Calculated properties

Task: estimate the r²SCAN result for Pd_i migration in tantalum (Ta) in Im-3m (remark: not checked against measurements).
Answer: dissolution energy of Pd at the rate-limiting saddle point (reference: bulk palladium) 3.41 eV

Q: What does PBEsol on r²SCAN geometries give for Ge migration by the interstitial mechanism in WSi2 in I4/mmm (remark: not checked against measurements; may not be converged with the cell's size)?
A: The dissolution energy of Ge at the rate-limiting saddle point (reference: bulk germanium) is 9.03 eV.

Task: estimate the PBEsol on r²SCAN geometries result for Cd_i migration in titanium diboride (TiB2) in P6/mmm (remark: not checked against measurements; may not be converged with the cell's size).
Answer: dissolution energy of Cd at the rate-limiting saddle point (reference: bulk cadmium) 15.52 eV

Task: estimate the RPBE on r²SCAN geometries result for Co migration by the interstitial mechanism in HfB2 in P6/mmm (remark: not checked against measurements; may not be converged with the cell's size).
Answer: dissolution energy of Co at the rate-limiting saddle point (reference: bulk cobalt) 8.19 eV

Q: What does PBEsol on r²SCAN geometries give for Re migration by the interstitial mechanism in MoSi2 in I4/mmm (remark: not checked against measurements; may not be converged with the cell's size)?
A: The dissolution energy of Re at the rate-limiting saddle point (reference: bulk rhenium) is 8.97 eV.

Task: estimate the optB86b-vdW on r²SCAN geometries result for Si_i migration in zirconium diboride (ZrB2) in P6/mmm (remark: not checked against measurements; may not be converged with the cell's size; a lower path may be missing).
Answer: dissolution energy of Si at the rate-limiting saddle point (reference: bulk silicon) 11.50 eV

Q: What does PBEsol on r²SCAN geometries give for W_i migration in tantalum nitride (TaN) in P-62m (remark: not checked against measurements; may not be converged with the cell's size)?
A: The dissolution energy of W at the rate-limiting saddle point (reference: bulk tungsten) is 12.33 eV.